Computed values

crystal & symmetry & system & functional & mean outward relaxation of the nearest neighbours around the defect [angstrom] & displacement d_max of the most displaced host atom [angstrom] \\
\hline
Ta2NbAl9 & C2/m & neutral Ta vacancy, 24-atom cell & LDA & -0.022 & 0.133 \\
In2GaPAs2 & P3m1 & neutral P-on-Ga antisite, 24-atom cell & GGA-PBE & -0.035 & 0.175 \\